Simulation summary

crystal; system; method; remark; greatest depth of the H (below the host's highest atom, negative above it) [Å]; closest approach of the projectile to any Mo atom [Å]; closest approach of the projectile to any S atom [Å]; greatest recoil energy of any of the slab's S atoms [eV]; greatest recoil energy of any of the slab's Mo atoms [eV]
single-layer MoS2; one impact of a neutral 5 eV H atom, incident along the normal, aimed at a point 0.1 Å from the highest Mo atom, on a line that passes 1.77 Å from S at the top and 1.80 Å from S at the top, slab at 0 K; r²SCAN molecular dynamics; one trajectory, not a mean; 0.45; 1.12; 1.67; 0.05; 0.22